Au_2 on clean monoclinic HfO2(-111), lowest flat-lying form / r2SCAN+rVV10 / shortest Au-Au internuclear distance in the cluster 2.52 Å / shortest bond length to surface O 2.09 Å / overall charge state of the cluster from Bader charge analysis -0.12 e / net Hirshfeld spin moment of the cluster 0.0 μB / binding energy of the cluster to the surface, relative to the free cluster in the same frozen geometry (positive if bound) 2.63 eV
6-atom gold nucleus on the clean MgO(100) surface, lowest heaped or upright form / r2SCAN+rVV10 / shortest Au-Au internuclear distance in the cluster 2.58 Å / shortest bond length to surface O 2.30 Å / overall charge state of the cluster from Bader charge analysis -0.58 e / net Hirshfeld spin moment of the cluster 0.0 μB / binding energy of the cluster to the surface, relative to the free cluster in the same frozen geometry (positive if bound) 2.76 eV
Au_3/graphene, lowest flat-lying form / r2SCAN+rVV10 / shortest Au-Au internuclear distance in the cluster 2.54 Å / shortest bond length to surface C 3.12 Å / overall charge state of the cluster from Bader charge analysis -0.32 e / net Hirshfeld spin moment of the cluster 0.6 μB / binding energy of the cluster to the surface, relative to the free cluster in the same frozen geometry (positive if bound) 0.91 eV
5-atom gold nucleus on the surface of monolayer WS2, lowest flat-lying form / r2SCAN+rVV10 (remark: the flat form isn't level) / shortest Au-Au internuclear distance in the cluster 2.63 Å / shortest bond length to surface S 2.44 Å / overall charge state of the cluster from Bader charge analysis 0.02 e / net Hirshfeld spin moment of the cluster 0.8 μB / binding energy of the cluster to the surface, relative to the free cluster in the same frozen geometry (positive if bound) 2.16 eV
a 5-atom Au cluster on Ru(0001), with a full layer of H in fcc hollows, lowest heaped or upright form / r2SCAN+rVV10 / shortest Au-Au internuclear distance in the cluster 2.66 Å / shortest bond length to surface H 1.95 Å / overall charge state of the cluster from Bader charge analysis -0.22 e / net Hirshfeld spin moment of the cluster 0.0 μB / binding energy of the cluster to the surface, relative to the free cluster in the same frozen geometry (positive if bound) 6.17 eV
6-atom gold nucleus on the surface of monolayer WSe2, lowest heaped or upright form / r2SCAN+rVV10 / shortest Au-Au internuclear distance in the cluster 2.60 Å / shortest bond length to surface Se 2.53 Å / overall charge state of the cluster from Bader charge analysis -0.24 e / net Hirshfeld spin moment of the cluster 0.0 μB / binding energy of the cluster to the surface, relative to the free cluster in the same frozen geometry (positive if bound) 2.04 eV
a 4-atom Au cluster on θ-TaN(0001), with a full layer of NH in the places of the next N, lowest flat-lying form / DFT-PBEsol (remark: an idealized termination) / shortest Au-Au internuclear distance in the cluster 2.51 Å / shortest bond length to surface H 2.13 Å / overall charge state of the cluster from Bader charge analysis -0.53 e / net Hirshfeld spin moment of the cluster 0.0 μB / binding energy of the cluster to the surface, relative to the free cluster in the same frozen geometry (positive if bound) 1.35 eV
a 2-atom Au cluster on bare TiN(111), ending in Ti, lowest flat-lying form / DFT-PBEsol (remark: the program warned about an electronic state; the slab's magnetism may be an artefact) / shortest Au-Au internuclear distance in the cluster 2.93 Å / shortest bond length to surface Ti 2.64 Å / overall charge state of the cluster from Bader charge analysis -1.63 e / net Hirshfeld spin moment of the cluster 0.2 μB / binding energy of the cluster to the surface, relative to the free cluster in the same frozen geometry (positive if bound) 7.20 eV
Au2 cluster on Co(0001), lowest heaped or upright form / RPBE / shortest Au-Au internuclear distance in the cluster 2.57 Å / shortest bond length to surface Co 2.59 Å / overall charge state of the cluster from Bader charge analysis -0.44 e / net Hirshfeld spin moment of the cluster 0.1 μB / binding energy of the cluster to the surface, relative to the free cluster in the same frozen geometry (positive if bound) 1.99 eV
a 6-atom Au cluster on bare TiC(100), lowest flat-lying form / r2SCAN+rVV10 / shortest Au-Au internuclear distance in the cluster 2.66 Å / shortest bond length to surface C 2.15 Å / overall charge state of the cluster from Bader charge analysis -0.93 e / net Hirshfeld spin moment of the cluster 0.0 μB / binding energy of the cluster to the surface, relative to the free cluster in the same frozen geometry (positive if bound) 6.52 eV
a 6-atom Au cluster on Al(111), lowest heaped or upright form / r2SCAN+rVV10 / shortest Au-Au internuclear distance in the cluster 2.88 Å / shortest bond length to surface Al 2.48 Å / net Hirshfeld spin moment of the cluster 0.0 μB / binding energy of the cluster to the surface, relative to the free cluster in the same frozen geometry (positive if bound) 12.24 eV
6-atom Au cluster on the clean buckled-dimer Ge(100)-p(2×2) surface, lowest flat-lying form / r2SCAN+rVV10 / shortest Au-Au internuclear distance in the cluster 2.68 Å / shortest bond length to surface Ge 2.42 Å / overall charge state of the cluster from Bader charge analysis -1.22 e / net Hirshfeld spin moment of the cluster 0.0 μB / binding energy of the cluster to the surface, relative to the free cluster in the same frozen geometry (positive if bound) 9.83 eV